First-principles data

[r²SCAN] α-quartz SiO2 (space group P3221), Sn on Si's site next to a vacancy of Si, net spin 1 μB at charge -1 and 0 μB at charge -2, in a metastable form at charge -2 (remark: the same atoms are lower as another defect; it has rearranged away from the named sites; such values missed their lab check): relaxation energy (charge -1, from the geometry of charge -2) = 1.20 eV, relaxation energy (charge -2, from the geometry of charge -1) = 1.86 eV
[DD-r2SCAN] alpha-Al2O3 (space group R-3c, No. 167), Re_Al, spin state with total moment 1 μB for defect charge -1 and 0 μB for defect charge -2 (remark: such values missed their lab check): relaxation energy (charge -1, from the geometry of charge -2) = 1.25 eV, Huang Rhys factor (charge -1, from the geometry of charge -2) = 19, effective phonon energy (charge -1, along the -1/-2 configuration coordinate) = 56 meV, relaxation energy (charge -2, from the geometry of charge -1) = 1.21 eV, Huang Rhys factor (charge -2, from the geometry of charge -1) = 19, effective phonon energy (charge -2, along the -1/-2 configuration coordinate) = 54 meV